the abstraction IrH(CO)4(g) + CH3(g) → Ir(CO)4(g) + CH4(g) was studied in transition-state theory with Eckart tunneling on PBE0-D3(BJ)//ωB97X-D3(BJ) (remark: not checked against measurements; strong spin-orbit coupling is left out), where its log10(k∞/cm³ molecule⁻¹ s⁻¹) at 100 °C equals -12.3, its log10(k∞/cm³ molecule⁻¹ s⁻¹) at 200 °C equals -12.4, its log10(k∞/cm³ molecule⁻¹ s⁻¹) at 300 °C equals -12.4 and its log10(k∞/cm³ molecule⁻¹ s⁻¹) at 400 °C equals -12.4. gas-phase ligand exchange between SiCl(CH3)3 and SiH2Cl2 to form SiCl2(CH3)2 and SiH2ClCH3 was studied in transition-state theory with Eckart tunneling on PW6B95-D3(BJ)//ωB97X-D3(BJ) (remark: not checked against measurements), where its log10(k∞/cm³ molecule⁻¹ s⁻¹) at 100 °C equals -46.7, its log10(k∞/cm³ molecule⁻¹ s⁻¹) at 200 °C equals -40.1, its log10(k∞/cm³ molecule⁻¹ s⁻¹) at 300 °C equals -35.8 and its log10(k∞/cm³ molecule⁻¹ s⁻¹) at 400 °C equals -32.8. Within transition-state theory with Eckart tunneling on ωB97M-V//ωB97X-D3(BJ), the gas-phase silylation TiBr4 + Si2H6 → Ti(SiH3)Br3 + SiH3Br (remark: not checked against measurements) is found to have a log10(k∞/cm³ molecule⁻¹ s⁻¹) at 100 °C of -37.2, a log10(k∞/cm³ molecule⁻¹ s⁻¹) at 200 °C of -32.3, a log10(k∞/cm³ molecule⁻¹ s⁻¹) at 300 °C of -29.1 and a log10(k∞/cm³ molecule⁻¹ s⁻¹) at 400 °C of -26.8. Within transition-state theory with Eckart tunneling on CCSD(T)//ωB97X-D3(BJ), the gas-phase conversion of WOCl4 to WO(HCOO)Cl3 via protonolysis by HCOOH with release of HCl (remark: the same calculation in ωB97M-V missed its lab check on rates; overstated, as the saddle lies below the reactants; its basis overbinds saddles with such heavy atoms, so the barrier is probably too low) is found to have a log10(k∞/cm³ molecule⁻¹ s⁻¹) at 100 °C of -12.7, a log10(k∞/cm³ molecule⁻¹ s⁻¹) at 200 °C of -12.9, a log10(k∞/cm³ molecule⁻¹ s⁻¹) at 300 °C of -13.0 and a log10(k∞/cm³ molecule⁻¹ s⁻¹) at 400 °C of -13.1. gas-phase ligand exchange between MoOCl4 and SiH2Cl2 to form MoH(O)Cl3 and SiHCl3 was studied in transition-state theory with Eckart tunneling on ωB97M-V//ωB97X-D3(BJ) (remark: not checked against measurements), where its log10(k∞/cm³ molecule⁻¹ s⁻¹) at 100 °C equals -25.2, its log10(k∞/cm³ molecule⁻¹ s⁻¹) at 200 °C equals -23.1, its log10(k∞/cm³ molecule⁻¹ s⁻¹) at 300 °C equals -21.7 and its log10(k∞/cm³ molecule⁻¹ s⁻¹) at 400 °C equals -20.7. Within transition-state theory with Eckart tunneling on PW6B95-D3(BJ)//ωB97X-D3(BJ), the gas-phase reaction MoOCl4 + Si(CH3)(OSiH3)3 → MoO(CH3)Cl3 + SiCl(OSiH3)3 (second reactant: a molecular model of a methyl; surface modeled: a low-k organosilicate) (remark: not checked against measurements) is found to have a log10(k∞/cm³ molecule⁻¹ s⁻¹) at 100 °C of -39.1, a log10(k∞/cm³ molecule⁻¹ s⁻¹) at 200 °C of -34.3, a log10(k∞/cm³ molecule⁻¹ s⁻¹) at 300 °C of -31.2 and a log10(k∞/cm³ molecule⁻¹ s⁻¹) at 400 °C of -28.9. the gas-phase reaction Hf(CH3O)(MeCp)2(CH3) + Si(OH)(NH2)3 → Hf(OSi(NH2)3)(MeCp)2(CH3) + CH3OH (second reactant: a molecular model of a silanol on nitride; surface modeled: silicon nitride) was studied in transition-state theory with Eckart tunneling on PBE0-D3(BJ)//ωB97X-D3(BJ) (remark: not checked against measurements; overstated, as the saddle lies below the reactants), where its log10(k∞/cm³ molecule⁻¹ s⁻¹) at 100 °C equals -16.1, its log10(k∞/cm³ molecule⁻¹ s⁻¹) at 200 °C equals -16.4, its log10(k∞/cm³ molecule⁻¹ s⁻¹) at 300 °C equals -16.6 and its log10(k∞/cm³ molecule⁻¹ s⁻¹) at 400 °C equals -16.7. Within transition-state theory with Eckart tunneling on PBE0-D3(BJ)//ωB97X-D3(BJ), the gas-phase ligand exchange Ru(C2H5)Cp(CO)2 + AlI3 → RuCpI(CO)2 + Al(C2H5)I2 (remark: not checked against measurements) is found to have a log10(k∞/cm³ molecule⁻¹ s⁻¹) at 100 °C of -18.4, a log10(k∞/cm³ molecule⁻¹ s⁻¹) at 200 °C of -18.0, a log10(k∞/cm³ molecule⁻¹ s⁻¹) at 300 °C of -17.7 and a log10(k∞/cm³ molecule⁻¹ s⁻¹) at 400 °C of -17.5. Within transition-state theory with Eckart tunneling on ωB97M-V//ωB97X-D3(BJ), the gas-phase reaction Ru(EtCp)2 + Si(NH2)4 → Ru(NHSi(NH2)3)(EtCp) + EtCpH (second reactant: a molecular model of an amino group; surface modeled: silicon nitride; EtCpH: 1-ethylcyclopentadiene) (remark: not checked against measurements; another of the model's groups binds in the highest saddle, which may lie too low) is found to have a log10(k∞/cm³ molecule⁻¹ s⁻¹) at 100 °C of -43.7, a log10(k∞/cm³ molecule⁻¹ s⁻¹) at 200 °C of -37.8, a log10(k∞/cm³ molecule⁻¹ s⁻¹) at 300 °C of -34.0 and a log10(k∞/cm³ molecule⁻¹ s⁻¹) at 400 °C of -31.2. Within transition-state theory with Eckart tunneling on r2SCAN-D4//ωB97X-D3(BJ), the gas-phase conversion of SiHCl3 to SiHCl2OCH3 via protonolysis by CH3OH with release of HCl (remark: the same calculation in ωB97M-V missed its lab check on rates) is found to have a log10(k∞/cm³ molecule⁻¹ s⁻¹) at 100 °C of -20.5, a log10(k∞/cm³ molecule⁻¹ s⁻¹) at 200 °C of -19.2, a log10(k∞/cm³ molecule⁻¹ s⁻¹) at 300 °C of -18.3 and a log10(k∞/cm³ molecule⁻¹ s⁻¹) at 400 °C of -17.7. Within transition-state theory with Eckart tunneling on r2SCAN-D4//ωB97X-D3(BJ), the gas-phase abstraction Ru(PhEt)(chd) + CH3 → Ru(cyclo[C(CH2CH2)CHCHCHCHCH])(chd) + CH4 (PhEt: ethylbenzene, chd: 1,3-cyclohexadiene) (remark: not checked against measurements) is found to have a log10(k∞/cm³ molecule⁻¹ s⁻¹) at 100 °C of -18.0, a log10(k∞/cm³ molecule⁻¹ s⁻¹) at 200 °C of -17.2, a log10(k∞/cm³ molecule⁻¹ s⁻¹) at 300 °C of -16.5 and a log10(k∞/cm³ molecule⁻¹ s⁻¹) at 400 °C of -16.0. Within transition-state theory with Eckart tunneling on PW6B95-D3(BJ)//ωB97X-D3(BJ), gas-phase ligand exchange between WCl6 and Si2H6 to form WHCl5 and SiH3SiH2Cl (remark: not checked against measurements; part of the path wasn't followed, so the barrier may be higher) is found to have a log10(k∞/cm³ molecule⁻¹ s⁻¹) at 100 °C of -25.2, a log10(k∞/cm³ molecule⁻¹ s⁻¹) at 200 °C of -22.8, a log10(k∞/cm³ molecule⁻¹ s⁻¹) at 300 °C of -21.2 and a log10(k∞/cm³ molecule⁻¹ s⁻¹) at 400 °C of -20.0. the gas-phase oxidative addition of H2O to MoCl4 to form MoH(OH)Cl4 was studied in transition-state theory with Eckart tunneling on CCSD(T)//ωB97X-D3(BJ) (remark: the same calculation in ωB97M-V missed its lab check on rates; needs a change of spin, so may be far slower; may be far slower at low pressure; its basis overbinds saddles with such heavy atoms, so the barrier is probably too low), where its log10 k (k in cm³ molecule⁻¹ s⁻¹, 100 °C, singlet path, high-pressure limit) equals -41.0, its log10 k (k in cm³ molecule⁻¹ s⁻¹, 200 °C, singlet path, high-pressure limit) equals -35.2, its log10 k (k in cm³ molecule⁻¹ s⁻¹, 300 °C, singlet path, high-pressure limit) equals -31.4 and its log10 k (k in cm³ molecule⁻¹ s⁻¹, 400 °C, singlet path, high-pressure limit) equals -28.6. the gas-phase oxidative addition of NH3 to PtCl2(CO) to form PtH(NH2)Cl2(CO) was studied in transition-state theory with Eckart tunneling on CCSD(T)//ωB97X-D3(BJ) (remark: the same calculation in ωB97M-V missed its lab check on rates; may be far slower at low pressure; the pair may be trapped as a complex; its basis overbinds saddles with such heavy atoms, so the barrier is probably too low), where its log10(k∞/cm³ molecule⁻¹ s⁻¹) at 100 °C equals -19.1, its log10(k∞/cm³ molecule⁻¹ s⁻¹) at 200 °C equals -18.0, its log10(k∞/cm³ molecule⁻¹ s⁻¹) at 300 °C equals -17.1 and its log10(k∞/cm³ molecule⁻¹ s⁻¹) at 400 °C equals -16.5. Within transition-state theory with Eckart tunneling on r2SCAN-D4//ωB97X-D3(BJ), the vapor-phase conversion of Zn(C2H5)2 to Zn(N(CH3)2)(C2H5) by protonolysis with HN(CH3)2 (byproduct C2H6) (remark: the same calculation in ωB97M-V missed its lab check on rates) is found to have a log10(k∞/cm³ molecule⁻¹ s⁻¹) at 100 °C of -24.4, a log10(k∞/cm³ molecule⁻¹ s⁻¹) at 200 °C of -22.5, a log10(k∞/cm³ molecule⁻¹ s⁻¹) at 300 °C of -21.2 and a log10(k∞/cm³ molecule⁻¹ s⁻¹) at 400 °C of -20.2. the gas-phase oxidative addition of HCl to Co(CO)2(NO) to form CoHCl(CO)2(NO) was studied in transition-state theory with Eckart tunneling on PBE0-D3(BJ)//ωB97X-D3(BJ) (remark: the same calculation in ωB97M-V missed its lab check on rates; spin-contaminated; may be far slower at low pressure), where its log10(k∞/cm³ molecule⁻¹ s⁻¹) at 100 °C equals -15.7, its log10(k∞/cm³ molecule⁻¹ s⁻¹) at 200 °C equals -15.2, its log10(k∞/cm³ molecule⁻¹ s⁻¹) at 300 °C equals -14.8 and its log10(k∞/cm³ molecule⁻¹ s⁻¹) at 400 °C equals -14.5. the oxidative-addition channel of the gas-phase Rh(acac)(CO) + CH4 reaction leading to RhH(acac)(CH3)(CO) (acac: acetylacetonate) was studied in transition-state theory with Eckart tunneling on PBE0-D3(BJ)//ωB97X-D3(BJ) (remark: the same calculation in ωB97M-V missed its lab check on rates; overstated, as the saddle lies below the reactants; may be far slower at low pressure), where its log10(k∞/cm³ molecule⁻¹ s⁻¹) at 100 °C equals -10.0, its log10(k∞/cm³ molecule⁻¹ s⁻¹) at 200 °C equals -10.6, its log10(k∞/cm³ molecule⁻¹ s⁻¹) at 300 °C equals -11.0 and its log10(k∞/cm³ molecule⁻¹ s⁻¹) at 400 °C equals -11.2. Within transition-state theory with Eckart tunneling on PBE0-D3(BJ)//ωB97X-D3(BJ), the gas-phase protolysis MoCp(CO)2(NO) + CH3OH → Mo(CH3O)(CO)2(NO) + CpH (remark: the same calculation in ωB97M-V missed its lab check on rates) is found to have a log10(k∞/cm³ molecule⁻¹ s⁻¹) at 100 °C of -31.1, a log10(k∞/cm³ molecule⁻¹ s⁻¹) at 200 °C of -27.6, a log10(k∞/cm³ molecule⁻¹ s⁻¹) at 300 °C of -25.3 and a log10(k∞/cm³ molecule⁻¹ s⁻¹) at 400 °C of -23.7. Within transition-state theory with Eckart tunneling on CCSD(T)//ωB97X-D3(BJ), the abstraction SiBr4(g) + SiH3(g) → SiBr3(g) + SiH3Br(g) (remark: this method's rates of abstraction were about tenfold off measurements; its basis overbinds saddles with such heavy atoms, so the barrier is probably too low) is found to have a log10(k∞/cm³ molecule⁻¹ s⁻¹) at 100 °C of -18.6, a log10(k∞/cm³ molecule⁻¹ s⁻¹) at 200 °C of -17.4, a log10(k∞/cm³ molecule⁻¹ s⁻¹) at 300 °C of -16.6 and a log10(k∞/cm³ molecule⁻¹ s⁻¹) at 400 °C of -16.1. the gas-phase abstraction SiH(N(CH3)2)3 + OH → Si(N(CH3)2)3 + H2O was studied in transition-state theory with Eckart tunneling on PW6B95-D3(BJ)//ωB97X-D3(BJ) (remark: overstated, as the saddle lies below the reactants), where its log10(k∞/cm³ molecule⁻¹ s⁻¹) at 100 °C equals -10.2, its log10(k∞/cm³ molecule⁻¹ s⁻¹) at 200 °C equals -10.7, its log10(k∞/cm³ molecule⁻¹ s⁻¹) at 300 °C equals -11.0 and its log10(k∞/cm³ molecule⁻¹ s⁻¹) at 400 °C equals -11.2. the gas-phase reaction SiCl3(CH2CH2CH3) + SiH(OSiH3)3 → SiHCl2(CH2CH2CH3) + SiCl(OSiH3)3 (second reactant: a molecular model of a hydride; surface modeled: silica) was studied in transition-state theory with Eckart tunneling on PBE0-D3(BJ)//ωB97X-D3(BJ) (remark: not checked against measurements), where its log10(k∞/cm³ molecule⁻¹ s⁻¹) at 100 °C equals -39.1, its log10(k∞/cm³ molecule⁻¹ s⁻¹) at 200 °C equals -34.3, its log10(k∞/cm³ molecule⁻¹ s⁻¹) at 300 °C equals -31.1 and its log10(k∞/cm³ molecule⁻¹ s⁻¹) at 400 °C equals -28.9. the vapor-phase conversion of IrF6 to Ir((CH3)3CNH)F5 by protonolysis with (CH3)3CNH2 (byproduct HF) was studied in transition-state theory with Eckart tunneling on r2SCAN-D4//ωB97X-D3(BJ) (remark: the same calculation in ωB97M-V missed its lab check on rates; needs a change of spin, so may be far slower; strong spin-orbit coupling is left out), where its log₁₀ k∞(100 °C) on the quartet PES (k∞ in cm³ molecule⁻¹ s⁻¹) equals -24.9, its log₁₀ k∞(200 °C) on the quartet PES (k∞ in cm³ molecule⁻¹ s⁻¹) equals -22.4, its log₁₀ k∞(300 °C) on the quartet PES (k∞ in cm³ molecule⁻¹ s⁻¹) equals -20.8 and its log₁₀ k∞(400 °C) on the quartet PES (k∞ in cm³ molecule⁻¹ s⁻¹) equals -19.6. the gas-phase addition OsO4 + HCl → OsO3(OH)Cl was studied in transition-state theory with Eckart tunneling on r2SCAN-D4//ωB97X-D3(BJ) (remark: not checked against measurements; may be far slower at low pressure), where its log10(k∞/cm³ molecule⁻¹ s⁻¹) at 100 °C equals -22.4, its log10(k∞/cm³ molecule⁻¹ s⁻¹) at 200 °C equals -20.3, its log10(k∞/cm³ molecule⁻¹ s⁻¹) at 300 °C equals -18.9 and its log10(k∞/cm³ molecule⁻¹ s⁻¹) at 400 °C equals -17.9. the gas-phase silylation TiBr4 + SiH2Cl2 → Ti(SiHCl2)Br3 + HBr was studied in transition-state theory with Eckart tunneling on CCSD(T)//ωB97X-D3(BJ) (remark: not checked against measurements; its basis overbinds saddles with such heavy atoms, so the barrier is probably too low), where its log10(k∞/cm³ molecule⁻¹ s⁻¹) at 100 °C equals -41.9, its log10(k∞/cm³ molecule⁻¹ s⁻¹) at 200 °C equals -36.0, its log10(k∞/cm³ molecule⁻¹ s⁻¹) at 300 °C equals -32.1 and its log10(k∞/cm³ molecule⁻¹ s⁻¹) at 400 °C equals -29.3.